First-principles data

- tetragonal titanium niobium nitride (Ti<sub>4</sub>NbN<sub>4</sub>) (I4/m), spin-orbit: if heavy: isotropic Eliashberg theory in r2SCAN superconducting temperature by isotropic Eliashberg theory in r2SCAN, with any correction for spin-orbit coupling 2.7 K
- L12 AgAu<sub>3</sub> (Pm-3m), spin-orbit: if heavy: Eliashberg theory (on r2SCAN's linear response, with PBEsol's spin-orbit correction) superconducting temperature by isotropic Eliashberg theory in r2SCAN, with any correction for spin-orbit coupling 0.0 K, superconducting temperature by anisotropic Eliashberg theory in r2SCAN, with any correction for spin-orbit coupling 0.0 K, electron-phonon coupling λ in r2SCAN, with any correction for spin-orbit coupling 0.22, logarithmic mean energy of the phonons that couple in r2SCAN, with any correction for spin-orbit coupling 8.6 meV, Sommerfeld coefficient γ in r2SCAN, with any correction for spin-orbit coupling 3.20 mJ/(mol K²), product of λ and the phonons' mean square energy 23 meV²
- MgNi4H4 (I4/m), spin-orbit: if heavy: isotropic Eliashberg theory in r2SCAN superconducting temperature by isotropic Eliashberg theory in r2SCAN, with any correction for spin-orbit coupling 0.0 K
- rhombohedral yttrium iridium silicide (Y<sub>2</sub>Ir<sub>3</sub>Si) (R-3m), spin-orbit: if heavy: Eliashberg theory (on r2SCAN's linear response, with PBEsol's spin-orbit correction) superconducting temperature by isotropic Eliashberg theory in r2SCAN, with any correction for spin-orbit coupling 3.6 K, superconducting temperature by anisotropic Eliashberg theory in r2SCAN, with any correction for spin-orbit coupling 3.9 K, electron-phonon coupling λ 0.68, logarithmic mean energy of the phonons that couple in r2SCAN, with any correction for spin-orbit coupling 13.6 meV, Sommerfeld coefficient γ in r2SCAN, with any correction for spin-orbit coupling 15.28 mJ/(mol K²), London penetration depth without defects in r2SCAN, with any correction for spin-orbit coupling 67 nm